Computed values

compound & symmetry & functional & modulus of rigidity (G) [GPa] & tensile modulus [GPa] \\
\hline
hexagonal Mo3C2H & No. 189 & r2SCAN & 58 & 161 \\
rhombohedral MoFe3Al6Si2 & No. 166 & r2SCAN & 72.3 & 183 \\
hexagonal Cm & No. 194 & r2SCAN & 23 & 57 \\
orthorhombic ZnTi6N4 & No. 63 & r2SCAN & 128 & 320 \\